DFT results

[SCAN] K2PtC2 [P-3m1], +5.4% shear strain between [11-20] and [1-100] (remark: doubtful): conduction-band effective mass = 0.22 m_e
[PET-OMAD-S (machine-learned potential)] ScGa2AlN4 [P3m1], at 4 GPa: volume = 11.6 Å^3/atom
[RPBE] Se3 Sr1 Zr1 [P6_3/mmc], pressure: 0.5 GPa (remark: doubtful): density of states N(E) averaged over approximately E_F ± 0.2 eV = 0.194 states/eV per atom
[r²SCAN+D3(BJ)] Mo3 S4 Se4 W1 [P3m1], -2% isotropic strain within the (0001) plane: harmonic mean of the directional hole effective masses = 1.187 m_e, strain energy E_s = 13.28 meV atom⁻¹, average in-plane stress (tensile positive) = -5.605 GPa
[HSE03] Zn5S3SeTe [Imm2]: calculated E_gap = 1.91 eV
[HSE06@PBE] Au2 Cl3 Cs1 [Cmcm]: calculated E_gap = 2.89 eV
[rigid-ion Morse (force field)] tetragonal SrSnO3 [I4/mcm], +0.75% strain applied along the [001] axis: strain energy E_s = 0.543 meV atom⁻¹, σ_uniaxial (tensile > 0) = 1.712 GPa
[PET-OMat-S (machine-learned potential)] Nb1 Ru6 Ta1 [P4/mmm], -1.5% isotropic strain within the (100) plane: strain energy E_s = 6.989 meV atom⁻¹, average in-plane stress (tensile positive) = -5.233 GPa
[DFT (PBE)] Ni5 Sc1 Sn5 Zr4 [R3m]: a = 4.350 angstrom, c-axis lattice parameter = 53.28 angstrom
[optB86b-vdW] WMoS4 [P-3m1]: volume = 17.9 Å^3/atom
[DFT (PBEsol)] Nb1 Si4 W1 [Cmme]: calculated E_gap = 0.00 eV
[DFT-LDA] YScIn2N4 [Cm]: conduction-band effective mass = 0.17 m_e
[DFT (PBE)] Mg1 O3 Zn2 [P-3m1], pressure: 12 GPa: wavenumber of the lowest-lying optical phonon at the Brillouin zone centre (negative if imaginary) = 132.6 cm⁻¹, mean clamped-ion dielectric constant = 4.326
[DFT (PBEsol)] S2 Se3 Te1 Zn6 [P3m1], sheared by +1.5% between the [0001] and [1-100] axes (remark: doubtful: the gap is so narrow that the bands may be inverted): conduction-band effective mass = 0.11 m_e
[HSE06@PBE] Se1 Te1 W1 [P6_3mc], +1% strain applied along the [11-20] axis: calculated smallest valence-to-conduction band gap at the same k-point = 1.875 eV
[r2SCAN meta-GGA] GeSi3O8 [Immm], +3% shear strain between [010] and [001]: conduction-band effective mass = 0.40 m_e